Calculated properties

* gas-phase dissociative ionization e⁻ + Mo(NtBu)2H → Mo(NtBu)H + NtBu⁺ (rearranged) + 2 e⁻: ωB97M-V//ωB97X-D3(BJ) (remark: not checked against measurements; the double hybrid and the other functionals disagree) thermochemical reaction threshold ΔE(0 K) 10.68 eV
* the gas-phase ion-pair formation e⁻ + CF2BrI → CFBrI⁺ + F⁻ + e⁻: PBE0-D3(BJ)//ωB97X-D3(BJ) (remark: not checked against measurements) thermochemical reaction threshold ΔE(0 K) 9.27 eV